yttrium orthovanadate (I41/amd, no. 141), +2% (100) biaxial strain
functional: DFT (r2SCAN)
electron band mass: 1.22 m₀

AlIn3ScN5 (Imm2, no. 44), ε_biax = +3% in the (001) plane, all other strains zero
functional: GAM
ΔE vs. the undeformed cell: 20.96 meV per atom
half-trace of the in-plane stress tensor (compression negative): 7.338 GPa

C2N4O4Te3 (C2/c, no. 15), external pressure of 3 GPa
functional: HSE06+D3
mean atomic volume: 16 Å³/atom

Ni7Mo (Fm-3m, no. 225)
functional: EAM (force field)
vL (polycrystal): 5.306 km s⁻¹
vt (polycrystal): 2.751 km s⁻¹
θD^el: 407.4 K

Sn2TiS3Se3 (R3, no. 146)
functional: r²SCAN+D3(BJ)
formation energy: -0.7 eV/atom

zinc disulfate (P-1, no. 2)
functional: DFT (r2SCAN)
theoretical direct gap Eg,dir: 5.552 eV

AlPt2 (Pnma, no. 62)
functional: DFT (PBEsol)
mean atomic volume: 14 Å³/atom

BiZnPd5 (P4/mmm, no. 123), +3% (001) biaxial strain
functional: PET-MAD-S 1.6 (machine-learned potential)
mean atomic volume: 17 Å³/atom